Relaxed structures from a DFT study of Ga on Si's site at the perfect screw dislocation in SiC (F-43m)

They can include metastable forms and reference structures, such as a clean host or a free molecule. Learned potentials proposed many of the starting structures, and made any amorphous part.

The defect in the dipole's cell (C288GaSi287, charge +1), relaxed in r2SCAN:
576
Lattice="16.3671 -15.1168 1.5399 15.8743 15.1168 -1.5401 0 0 12.3218" pbc="T T T"
Si 23.155 7.876 -0.753
C 10.64 7.19 -0.568
C 21.362 7.274 -0.597
Si 10.641 5.305 -0.517
Si 12.422 7.831 -0.464
Si 19.551 10.427 -0.463
C 14.235 4.708 -0.381
C 19.581 4.765 -0.443
Si 16.006 5.361 -0.378
C 16 7.245 -0.412
Si 17.777 7.895 -0.443
C 12.419 9.714 -0.437
C 17.77 9.78 -0.401
Si 14.192 10.367 -0.367
Si 14.26 2.823 -0.269
C 14.172 12.251 -0.255
Si 15.935 12.911 -0.224
Si 17.882 0.345 -0.024
Si 31.333 0.305 0.019
C 15.878 14.796 -0.028
C 10.926 -0.391 0.053
C 21.485 -0.281 0.076
Si 4.422 0.368 0.069
C 19.788 -2.803 0.326
Si 10.879 -2.279 0.299
C 4.373 2.248 0.3
Si 27.677 2.801 0.337
Si 21.575 -2.187 0.403
C 9.13 -2.989 0.525
C 25.883 2.24 0.458
Si 6.146 2.866 0.506
Si 9.097 -4.815 0.601
C 6.142 4.753 0.586
C 23.398 -5.345 0.673
Si 24.07 5.35 0.687
C 24.064 7.233 0.734
C 7.285 -5.36 0.839
Si 7.937 5.337 0.818
C 7.942 7.227 0.774
Si 25.184 -4.735 0.9
C 22.267 4.759 0.902
Si 9.736 7.829 0.925
C 25.154 -2.787 0.964
Si 22.24 2.899 0.957
Si 20.463 7.909 0.98
C 20.461 9.797 1.03
Si 5.423 -2.136 1.143
C 8.273 -0.462 1.123
C 9.805 2.144 1.078
C 11.551 4.684 1.068
Si 13.329 5.327 1.133
Si 18.679 5.39 1.107
C 13.322 7.212 1.093
C 18.679 7.272 1.08
Si 15.098 7.862 1.129
Si 11.522 10.341 1.09
C 3.651 -2.8 1.199
Si 26.958 -2.228 1.221
C 20.486 2.257 1.212
Si 11.574 2.796 1.18
C 16.908 4.738 1.172
C 15.09 9.747 1.165
Si 16.864 10.399 1.166
C 15.164 2.194 1.309
Si 16.923 2.854 1.283
C 16.838 12.284 1.28
Si 1.751 0.338 1.549
Si 9.948 0.266 1.466
Si 15.226 0.309 1.518
Si 20.511 0.392 1.497
C 13.477 -0.35 1.562
C 26.889 -0.389 1.556
C 5.319 -0.257 1.577
C 18.786 -0.288 1.559
Si 28.654 0.278 1.565
C 15.406 -12.923 1.75
Si 17.173 -12.269 1.773
C 17.093 -2.83 1.778
Si 13.521 -2.235 1.752
Si 18.858 -2.179 1.799
C 28.6 2.167 1.815
Si 3.474 2.873 1.842
C 17.153 -10.381 1.88
Si 13.579 -9.786 1.917
Si 18.929 -9.737 1.943
Si 15.348 -7.255 1.922
C 15.34 -5.367 1.887
Si 17.114 -4.721 1.888
C 11.758 -2.887 1.855
C 11.8 -10.422 1.982
C 13.571 -7.898 1.956
C 18.925 -7.847 1.971
C 20.706 -5.319 2.025
Si 11.766 -4.771 1.96
Si 8.182 -2.248 2.011
Si 9.986 -7.282 2.12
Si 20.708 -7.214 2.069
C 9.986 -5.405 2.121
C 22.501 -2.793 2.075
Si 6.998 0.444 2.107
C 7.053 2.308 2.099
Si 25.017 2.82 2.075
Si 22.497 -4.709 2.157
C 24.971 4.704 2.169
Si 23.158 7.881 2.327
Si 6.378 -4.694 2.442
C 23.188 2.241 2.416
C 8.858 4.696 2.431
C 26.103 -5.403 2.459
C 6.387 -2.794 2.538
Si 8.858 2.803 2.497
Si 21.36 5.39 2.48
C 10.636 7.205 2.511
C 21.365 7.27 2.482
Si 24.299 -2.263 2.568
C 19.58 4.763 2.638
Si 10.643 5.315 2.562
Si 12.421 7.834 2.616
Si 17.775 7.892 2.637
C 12.414 9.718 2.644
Si 19.549 10.421 2.616
C 27.879 -2.899 2.737
C 14.231 4.702 2.699
Si 16.004 5.357 2.703
C 15.998 7.241 2.668
C 17.769 9.776 2.679
Si 14.19 10.368 2.714
Si 2.729 -2.175 2.805
Si 29.642 -2.236 2.842
C 12.481 2.159 2.784
C 17.825 2.226 2.844
Si 14.252 2.815 2.812
Si 19.577 2.888 2.751
C 14.168 12.254 2.826
Si 15.934 12.912 2.859
C 29.606 -0.35 3.045
Si 23.032 0.526 2.95
C 10.734 -0.376 3.138
C 2.631 -0.293 3.056
C 16.131 -0.321 3.085
C 21.418 -0.261 3.106
Si 12.535 0.279 3.05
Si 17.87 0.342 3.054
Si 26.1 0.271 3.144
Si 31.352 0.307 3.085
Si 4.366 0.359 3.141
C 15.874 14.797 3.058
C 18.075 -12.892 3.291
Si 14.5 -12.3 3.324
C 14.423 -2.865 3.308
Si 16.183 -2.208 3.28
C 14.478 -10.41 3.433
Si 16.255 -9.762 3.429
Si 14.44 -4.751 3.418
C 19.772 -2.802 3.408
Si 10.836 -2.251 3.379
C 4.371 2.249 3.38
Si 27.704 2.801 3.416
C 19.827 -10.359 3.491
C 16.246 -7.873 3.463
Si 12.672 -7.282 3.513
Si 18.024 -7.23 3.494
C 12.667 -5.398 3.486
C 18.016 -5.339 3.455
Si 19.794 -4.702 3.521
Si 21.543 -2.172 3.494
C 24.41 -0.462 3.507
C 25.922 2.151 3.519
Si 10.897 -9.8 3.568
Si 21.607 -9.731 3.631
C 10.889 -7.921 3.616
C 21.607 -7.848 3.641
C 9.047 -2.819 3.601
Si 6.136 2.921 3.597
Si 9.066 -4.741 3.678
C 6.138 4.781 3.673
Si 23.4 -7.254 3.8
C 23.405 -5.366 3.754
Si 24.069 5.349 3.766
C 24.061 7.232 3.814
C 7.28 -5.346 3.92
Si 7.94 5.341 3.901
C 7.943 7.229 3.857
Si 25.218 -4.823 3.981
C 22.269 4.747 3.982
Si 9.738 7.824 4.024
C 25.248 -2.987 4.052
Si 22.229 2.885 4.097
C 11.545 4.673 4.148
Si 20.458 7.906 4.058
C 20.454 9.789 4.111
Si 5.424 -2.158 4.221
C 9.786 2.116 4.18
Si 13.326 5.321 4.214
Si 18.676 5.389 4.187
C 13.32 7.207 4.172
C 18.676 7.27 4.16
Si 15.098 7.86 4.208
C 15.091 9.746 4.243
Si 11.522 10.334 4.179
Si 16.866 10.4 4.245
C 3.651 -2.81 4.277
Si 27.009 -2.28 4.289
C 20.473 2.248 4.298
Si 11.564 2.78 4.268
C 16.906 4.737 4.252
C 15.162 2.193 4.387
Si 16.921 2.853 4.363
C 16.842 12.286 4.359
C 13.474 -0.354 4.611
C 27.046 -0.39 4.564
C 5.261 -0.292 4.634
C 18.757 -0.292 4.634
Si 1.754 0.339 4.641
Si 15.22 0.306 4.58
Si 28.748 0.278 4.634
Si 6.981 0.416 4.624
Si 20.488 0.369 4.591
Si 9.903 0.241 4.724
C 15.411 -12.922 4.827
Si 13.514 -2.24 4.821
Si 17.177 -12.269 4.852
C 11.752 -2.894 4.912
C 17.083 -2.834 4.86
Si 18.844 -2.18 4.883
C 28.62 2.164 4.893
Si 3.474 2.873 4.926
C 17.154 -10.381 4.96
Si 13.58 -9.788 4.999
Si 18.93 -9.739 5.023
C 13.568 -7.901 5.039
Si 15.347 -7.257 5.004
C 15.336 -5.369 4.97
Si 11.763 -4.776 5.028
Si 17.11 -4.723 4.97
C 11.798 -10.429 5.067
C 18.923 -7.852 5.051
Si 20.705 -7.223 5.148
C 20.699 -5.334 5.102
C 22.486 -2.833 5.126
Si 9.984 -7.285 5.183
C 9.982 -5.407 5.171
Si 22.487 -4.728 5.228
C 24.392 -0.494 5.182
C 7.043 2.238 5.157
Si 24.976 2.804 5.168
C 24.968 4.695 5.24
Si 8.176 -2.3 5.268
Si 23.155 7.875 5.408
Si 6.368 -4.708 5.53
Si 24.3 -2.327 5.484
C 8.849 4.687 5.51
C 26.105 -5.412 5.571
C 6.368 -2.822 5.64
C 8.266 -0.471 5.61
C 23.16 2.226 5.558
Si 8.838 2.794 5.576
Si 10.641 5.302 5.644
Si 21.354 5.398 5.564
C 10.64 7.185 5.592
C 21.361 7.272 5.558
C 19.577 4.763 5.718
C 15.999 7.245 5.749
Si 12.423 7.826 5.696
Si 17.776 7.896 5.718
C 12.421 9.708 5.722
Si 19.55 10.427 5.696
C 27.878 -2.9 5.833
Si 19.575 2.886 5.835
C 14.234 4.707 5.781
Si 16.005 5.36 5.784
C 17.77 9.781 5.76
Si 14.193 10.364 5.794
Si 2.735 -2.17 5.885
Si 29.643 -2.241 5.932
C 12.499 2.163 5.867
C 17.82 2.226 5.927
Si 14.259 2.822 5.892
C 14.176 12.248 5.905
Si 15.938 12.91 5.938
Si 26.044 0.243 6.041
C 29.603 -0.356 6.147
C 2.663 -0.287 6.142
C 21.368 -0.298 6.141
Si 12.619 0.279 6.13
Si 17.854 0.34 6.133
Si 23.092 0.409 6.141
C 15.883 14.795 6.134
C 10.926 -0.392 6.215
C 16.109 -0.321 6.168
Si 31.35 0.305 6.179
Si 4.424 0.368 6.23
C 18.074 -12.891 6.373
Si 14.512 -12.296 6.405
C 14.41 -2.862 6.389
Si 16.172 -2.209 6.361
C 14.482 -10.409 6.513
Si 16.257 -9.762 6.51
C 16.246 -7.875 6.543
C 18.014 -5.344 6.535
Si 14.433 -4.75 6.499
C 19.766 -2.816 6.483
Si 10.879 -2.28 6.461
Si 21.537 -2.174 6.545
C 4.373 2.248 6.461
Si 27.692 2.783 6.487
C 19.827 -10.358 6.573
Si 10.891 -9.8 6.648
Si 12.666 -7.28 6.595
Si 18.023 -7.233 6.574
C 12.657 -5.394 6.567
Si 19.792 -4.708 6.599
C 25.901 2.118 6.574
Si 21.606 -9.725 6.722
C 10.88 -7.911 6.696
C 21.607 -7.842 6.726
C 9.13 -2.989 6.686
Si 6.146 2.865 6.667
C 6.142 4.751 6.747
C 23.401 -5.353 6.832
Si 9.096 -4.816 6.762
Si 24.067 5.353 6.848
Si 23.402 -7.248 6.883
C 7.941 7.223 6.935
C 24.064 7.236 6.895
C 7.284 -5.361 7
Si 7.936 5.334 6.979
Si 25.192 -4.762 7.065
C 25.178 -2.842 7.128
Si 22.25 2.928 7.136
C 22.26 4.784 7.063
Si 9.737 7.82 7.088
Si 20.461 7.912 7.139
C 9.805 2.143 7.239
C 11.551 4.683 7.23
C 18.678 7.274 7.24
C 20.461 9.799 7.189
Si 11.52 10.333 7.246
Si 5.423 -2.135 7.305
C 8.273 -0.462 7.285
Si 11.574 2.795 7.342
C 16.906 4.739 7.334
Si 13.329 5.327 7.296
Si 18.677 5.392 7.267
C 13.321 7.213 7.256
Si 15.098 7.862 7.291
C 15.089 9.747 7.327
Si 16.864 10.399 7.328
C 3.651 -2.8 7.36
Si 26.969 -2.26 7.364
C 20.488 2.253 7.371
Si 16.921 2.854 7.446
C 16.837 12.283 7.443
C 15.163 2.194 7.472
C 26.871 -0.381 7.599
Si 9.949 0.266 7.627
Si 20.48 0.365 7.627
C 13.477 -0.351 7.728
C 5.319 -0.257 7.738
C 18.754 -0.295 7.714
Si 1.754 0.338 7.711
Si 15.224 0.309 7.684
Si 28.67 0.276 7.704
C 15.411 -12.923 7.911
Si 17.177 -12.268 7.934
C 17.083 -2.835 7.937
Si 13.52 -2.236 7.915
C 17.154 -10.381 8.041
C 15.335 -5.371 8.047
Si 17.109 -4.725 8.048
C 11.757 -2.888 8.017
Si 18.845 -2.184 7.956
C 28.601 2.16 7.971
Si 3.474 2.873 8.004
C 11.792 -10.441 8.142
Si 13.577 -9.794 8.078
Si 18.929 -9.738 8.104
C 13.566 -7.906 8.117
C 18.924 -7.849 8.131
Si 15.345 -7.259 8.083
Si 11.765 -4.771 8.121
Si 20.707 -7.216 8.229
C 20.704 -5.323 8.182
C 22.504 -2.8 8.213
Si 8.183 -2.248 8.172
Si 9.986 -7.282 8.281
C 9.986 -5.405 8.283
Si 22.495 -4.71 8.31
Si 6.999 0.443 8.269
C 7.053 2.307 8.261
Si 24.991 2.813 8.252
C 24.981 4.702 8.316
Si 23.157 7.889 8.486
C 26.106 -5.419 8.623
Si 6.378 -4.691 8.602
Si 23.129 0.451 8.572
C 23.176 2.314 8.622
C 8.857 4.696 8.593
Si 21.357 5.41 8.643
C 21.362 7.285 8.642
C 6.387 -2.792 8.699
Si 24.313 -2.278 8.693
Si 8.858 2.803 8.659
Si 10.643 5.314 8.725
C 10.635 7.204 8.676
C 19.58 4.769 8.797
C 15.999 7.242 8.83
Si 12.419 7.837 8.778
Si 17.775 7.893 8.799
C 12.41 9.722 8.807
C 17.769 9.777 8.84
Si 19.549 10.421 8.777
C 27.878 -2.907 8.885
C 12.481 2.16 8.947
Si 19.583 2.892 8.902
C 14.231 4.703 8.862
Si 16.004 5.358 8.865
Si 14.187 10.37 8.876
Si 2.728 -2.176 8.967
Si 29.64 -2.239 9.001
C 17.829 2.229 9.006
Si 14.252 2.817 8.975
C 14.161 12.255 8.989
Si 15.927 12.912 9.021
C 29.597 -0.353 9.195
C 2.63 -0.294 9.219
C 21.463 -0.251 9.201
Si 12.536 0.28 9.214
Si 17.877 0.346 9.215
Si 31.346 0.306 9.243
C 15.864 14.797 9.22
C 10.735 -0.375 9.3
C 16.138 -0.32 9.256
Si 26.098 0.258 9.259
Si 4.365 0.359 9.303
Si 16.186 -2.209 9.444
C 18.075 -12.892 9.453
Si 14.503 -12.302 9.485
C 14.425 -2.864 9.471
Si 10.837 -2.25 9.541
C 24.417 -0.486 9.485
C 4.371 2.249 9.542
C 14.477 -10.413 9.594
Si 16.254 -9.764 9.59
C 16.244 -7.875 9.624
C 12.668 -5.398 9.647
C 18.015 -5.339 9.614
Si 14.441 -4.751 9.58
C 19.773 -2.802 9.558
Si 21.545 -2.156 9.619
Si 27.7 2.796 9.578
C 19.826 -10.36 9.652
Si 10.898 -9.802 9.728
Si 12.672 -7.282 9.675
Si 18.023 -7.231 9.655
Si 19.795 -4.702 9.677
C 25.926 2.144 9.675
Si 21.606 -9.732 9.792
C 10.891 -7.922 9.776
C 21.605 -7.85 9.802
Si 9.067 -4.738 9.839
C 9.048 -2.817 9.762
Si 6.135 2.921 9.758
C 6.138 4.782 9.835
C 23.4 -5.371 9.911
Si 24.065 5.362 9.92
Si 23.397 -7.256 9.959
C 7.942 7.231 10.019
C 24.063 7.243 9.968
C 7.28 -5.34 10.08
Si 25.213 -4.829 10.139
C 22.263 4.781 10.143
Si 7.94 5.343 10.062
C 25.241 -3.003 10.195
Si 22.257 2.921 10.181
Si 9.735 7.829 10.187
Si 20.459 7.909 10.223
C 9.786 2.117 10.341
C 11.545 4.674 10.31
Si 18.679 5.39 10.348
C 13.32 7.211 10.334
C 18.677 7.271 10.322
C 20.455 9.791 10.274
Si 11.514 10.344 10.345
C 3.651 -2.81 10.439
Si 27 -2.292 10.434
Si 5.424 -2.157 10.383
C 20.494 2.271 10.446
Si 11.564 2.781 10.43
C 16.908 4.738 10.414
Si 13.326 5.323 10.375
Si 15.098 7.862 10.37
C 15.09 9.748 10.405
Si 16.865 10.4 10.406
C 15.165 2.194 10.549
Si 16.924 2.854 10.524
C 16.84 12.286 10.52
C 27.048 -0.442 10.632
Si 15.226 0.309 10.746
Si 20.534 0.405 10.664
C 13.479 -0.352 10.775
C 5.26 -0.291 10.795
C 18.809 -0.287 10.805
Si 1.747 0.338 10.803
Si 28.715 0.267 10.792
Si 6.98 0.417 10.785
Si 9.902 0.242 10.885
C 15.406 -12.924 10.989
Si 17.174 -12.27 11.013
C 17.098 -2.827 11.022
Si 13.518 -2.238 10.983
Si 18.867 -2.18 11.042
C 17.152 -10.383 11.121
C 15.341 -5.366 11.131
Si 17.116 -4.72 11.131
C 11.755 -2.892 11.074
C 24.247 -0.536 11.068
C 28.605 2.159 11.058
Si 3.472 2.873 11.087
C 11.798 -10.43 11.226
Si 13.579 -9.789 11.161
Si 18.928 -9.74 11.184
C 13.57 -7.9 11.2
C 18.921 -7.854 11.211
Si 15.348 -7.255 11.165
Si 11.765 -4.774 11.189
Si 9.986 -7.28 11.342
Si 20.702 -7.225 11.308
C 9.985 -5.403 11.331
C 20.693 -5.339 11.26
C 22.469 -2.851 11.281
C 7.043 2.239 11.318
Si 24.995 2.829 11.327
Si 22.479 -4.733 11.383
Si 8.176 -2.299 11.429
C 24.967 4.716 11.388
Si 24.27 -2.318 11.592
C 26.099 -5.405 11.735
Si 6.368 -4.706 11.691
C 23.158 2.281 11.679
Si 8.838 2.796 11.737
C 8.849 4.689 11.671
Si 21.36 5.399 11.723
C 6.369 -2.82 11.801
C 8.266 -0.47 11.771
Si 23.013 0.481 11.786
C 27.862 -2.891 12.003
Si 2.733 -2.17 12.046
C 12.499 2.164 12.027
Si 19.582 2.889 11.986
Si 29.629 -2.237 12.096
C 17.829 2.227 12.085
Ga 25.99 0.265 12.219
C 29.58 -0.354 12.312
C 2.66 -0.287 12.302
C 16.129 -0.318 12.33
Si 12.619 0.28 12.29
C 18.072 -12.892 12.534
Si 16.183 -2.205 12.522
Si 14.5 -12.3 12.568
C 14.418 -2.858 12.55
C 14.48 -10.41 12.675
C 19.827 -10.358 12.733
Si 16.255 -9.763 12.671
C 16.247 -7.874 12.705
Si 18.025 -7.23 12.735
C 12.661 -5.389 12.727
C 18.019 -5.338 12.697
Si 14.438 -4.746 12.66
Si 10.894 -9.792 12.808
Si 12.669 -7.276 12.756
Si 19.799 -4.703 12.759
Si 21.606 -9.723 12.883
C 10.883 -7.904 12.855
C 21.607 -7.839 12.887
Si 23.402 -7.243 13.044
